DFT results

Au6MgCu7 (No. 38); DFT-r2SCAN (remark: doubtful: the cell and its end members may not have kept one structure); enthalpy of mixing ΔH_mix from the I4/mmm end members Au3Mg4 and Au3Cu4 4.700 meV/atom